DFT results

| Formula | Symmetry | Case | Functional | Remark | Result |
|---|---|---|---|---|---|
| Ga4GeSb2Te | I-42m | (100) surface, 6.0 Å film | HISS | - | theoretical band gap 0.81 eV |
| V6Pd3NiAg2 intermetallic | C2/m, #12 | - | optB86b-vdW | doubtful: it includes the strain energy of another functional's geometry | E_form 0.03 eV atom⁻¹ |
| Mg2Ge2Sb3As | C2 | - | DFT-HSE06 | - | atomic volume 29.5 Å^3/atom |
| Ge2Sb4Se3Te5 | Cm | Bi substituting for Te (site 5 of 5), 1 in 15 | DFT-HSE06 | - | theoretical largest energy gap near the Fermi level 0.346 eV; theoretical energy gap between occupied and unoccupied states 0.000 eV |